Simulation summary

## Mg2Sn2Se3S [I4/mmm], at 1 GPa
r2SCAN results
computed band-gap energy: 0.00 eV

## monoclinic Sn<sub>2</sub>InCuAg<sub>4</sub> [Pm, monoclinic]
TPSS results
remark: doubtful: it includes the strain energy of another functional's geometry
formation energy per atom: 0.02 eV per atom